DFT results

Compound, Case, Functional, Remark, Result
amorphous Al₂O₃ surface with an OH density of 7.2 nm⁻², "reaction O-H* + MoO2Br2 → O-MoO2Br* + HBr at a full inhibitor layer of acetic acid (bound by AcOH + OH* → C2H3O2* + H2O; 5.4 per nm²), 1.11 nm² cell, gas at 10 Pa", transition-state theory on rev-vdW-DF2//r2SCAN+rVV10, not checked against measurements; one patch of a glass that a learned potential made; the reference layer relaxed to a lower form; the slab has a lower form; with estimated vibrations, "log10 of the net turnover frequency in s⁻¹ at 250 °C, neglecting competing reactions -10.7; log10 of the net turnover frequency in s⁻¹ at 400 °C, neglecting competing reactions -8.4; log10 of the net turnover frequency in s⁻¹ at 550 °C, neglecting competing reactions -7.0"
amorphous SiO2 with 4.1 OH per nm², "reaction [C2H3O2]* + Ru(chd)(CO)3 → [C2H3O2]Ru(chd)(CO)2* + CO (Ru(chd)(CO)3 = tricarbonyl(1,3-cyclohexadiene)ruthenium) at a full inhibitor layer of acetic acid (bound by AcOH + OH* → C2H3O2* + H2O; 3.4 per nm²), less one molecule per cell,, 1.45 nm² cell, gas at 10 Pa", transition-state theory on optB88-vdW//r2SCAN+rVV10, "not checked against measurements; from a constrained structure, not a true saddle; one patch of a glass that a learned potential made; the slab has a lower form; with estimated vibrations", "log10 of the net turnover frequency in s⁻¹ at 150 °C, neglecting competing reactions -10.9; log10 of the net turnover frequency in s⁻¹ at 250 °C, neglecting competing reactions -8.8; log10 of the net turnover frequency in s⁻¹ at 350 °C, neglecting competing reactions -7.4"
"amorphous Si₃N₄ film surface with NH₂ and NH site densities of 4.3 and 4.3 nm⁻², respectively", "reaction N-H* + SiMe3(NMe2) → N-SiMe3* + HNMe2 (SiMe3(NMe2) = (dimethylamino)trimethylsilane), 1.16 nm² cell, gas at 10 Pa", transition-state theory on optB88-vdW//r2SCAN+rVV10, r2SCAN+rVV10 missed its lab check on sticking probabilities; its edge-sharing tetrahedra may be unusually reactive; one patch of a glass that a learned potential made; the slab has a lower form, "log10 of the net turnover frequency in s⁻¹ at 150 °C, neglecting competing reactions -9.0; log10 of the net turnover frequency in s⁻¹ at 250 °C, neglecting competing reactions -7.8; log10 of the net turnover frequency in s⁻¹ at 350 °C, neglecting competing reactions -6.9; log10 of the net turnover frequency in s⁻¹ at 450 °C, neglecting competing reactions -6.2"
bare Pt(111) surface, "reaction MoCp2H2 → C10H11Mo* + H* (by C-H scission; MoCp2H2 = bis(cyclopentadienyl)dihydridomolybdenum), 1.07 nm² cell, gas at 10 Pa", transition-state theory on optB88-vdW//r2SCAN+rVV10, r2SCAN+rVV10 missed its lab check on sticking probabilities; assumes that the H is carried off; its electronic state is in doubt; the adsorbed molecule has a nearly broken bond; with estimated vibrations, "log10 of the net turnover frequency in s⁻¹ at 150 °C, neglecting competing reactions 4.2; log10 of the net turnover frequency in s⁻¹ at 250 °C, neglecting competing reactions 4.2; log10 of the net turnover frequency in s⁻¹ at 350 °C, neglecting competing reactions 4.1; log10 of the net turnover frequency in s⁻¹ at 450 °C, neglecting competing reactions 4.1"
bare Ru(0001), "reaction Ru(EtCp)2 → C14H17Ru* + H* (by C-H scission; Ru(EtCp)2 = bis(ethylcyclopentadienyl)ruthenium) at a full inhibitor layer of 1,2,4-triazole (bound by triazole → C2H3N3*; 3.8 per nm²), 1.57 nm² cell, gas at 10 Pa", transition-state theory on rev-vdW-DF2//r2SCAN+rVV10, "not checked against measurements; an unconfirmed saddle; assumes that the H is carried off; the inhibitors move aside, over an unknown barrier; with estimated vibrations", "log10 of the net turnover frequency in s⁻¹ at 150 °C, neglecting competing reactions -3.1; log10 of the net turnover frequency in s⁻¹ at 250 °C, neglecting competing reactions -2.8; log10 of the net turnover frequency in s⁻¹ at 350 °C, neglecting competing reactions -2.6"
amorphous HfO2 with 6.7 OH per nm², "reaction MeSH → SMe* + H* (by S-H scission; MeSH = methanethiol), 1.19 nm² cell, gas at 10 Pa", transition-state theory on optB88-vdW//r2SCAN+rVV10, "r2SCAN+rVV10 missed its lab check on sticking probabilities; one patch of a glass that a learned potential made; other bonds change too; the product can fall back, so it assumes a further step that takes 1 s; with estimated vibrations", "log10 of the net turnover frequency in s⁻¹ at 150 °C, neglecting competing reactions -5.5; log10 of the net turnover frequency in s⁻¹ at 250 °C, neglecting competing reactions -6.8; log10 of the net turnover frequency in s⁻¹ at 350 °C, neglecting competing reactions -7.6; log10 of the net turnover frequency in s⁻¹ at 450 °C, neglecting competing reactions -8.2"
"TiN (100), bare", "reaction [C4H9S]* + Ru(EtCp)2 → EtCp* + [C4H9S]Ru(EtCp) (Ru(EtCp)2 = bis(ethylcyclopentadienyl)ruthenium) at a full inhibitor layer of butanethiol (bound by BuSH → C4H9S* + ½ H2; 5.6 per nm²), less one molecule per cell,, 1.78 nm² cell, gas at 10 Pa", transition-state theory on rev-vdW-DF2//r2SCAN+rVV10, "not checked against measurements; from a constrained structure, not a true saddle; the final products' energy is unknown; the reference layer relaxed to a lower form; with estimated vibrations", "log10 of the net turnover frequency in s⁻¹ at 150 °C, neglecting competing reactions -52.5; log10 of the net turnover frequency in s⁻¹ at 250 °C, neglecting competing reactions -42.7; log10 of the net turnover frequency in s⁻¹ at 350 °C, neglecting competing reactions -35.9"
bare W(110) surface, "reaction [C4H10O3Si]H* + MoCl5 → [C4H10O3Si]MoCl4* + HCl at a full inhibitor layer of butyltrihydroxysilane (bound by Si(nBu)(OH)3 → SiC4H11O3* + ½ H2; 5.4 per nm²), less one molecule per cell,, 1.48 nm² cell, gas at 10 Pa", transition-state theory on rev-vdW-DF2//r2SCAN+rVV10, "not checked against measurements; an unconfirmed saddle; each molecule is taken to wait as the bound ion; the adsorbed precursor is ionized, so this holds only at about one per cell; the reference layer relaxed to a lower form; the separated products may be too high; with estimated vibrations", "log10 of the net turnover frequency in s⁻¹ at 250 °C, neglecting competing reactions -0.5; log10 of the net turnover frequency in s⁻¹ at 400 °C, neglecting competing reactions 2.1; log10 of the net turnover frequency in s⁻¹ at 550 °C, neglecting competing reactions 2.8"
amorphous Ta₂O₅ surface with an OH density of 4.7 nm⁻², "reaction O-H* + MoO2Cl2 → O-MoOCl2(OH)* at a full inhibitor layer of aniline (bound by aniline + OH* → C6H6N* + H2O; 3.9 per nm²), less one molecule per cell,, 1.27 nm² cell, gas at 10 Pa", transition-state theory on optB88-vdW//r2SCAN+rVV10, "not checked against measurements; an unconfirmed saddle; one patch of a glass that a learned potential made; the product can fall back, so it assumes a further step that takes 1 s; the slab has a lower form; with estimated vibrations", "log10 of the net turnover frequency in s⁻¹ at 250 °C, neglecting competing reactions -6.5; log10 of the net turnover frequency in s⁻¹ at 400 °C, neglecting competing reactions -8.1; log10 of the net turnover frequency in s⁻¹ at 550 °C, neglecting competing reactions -9.2"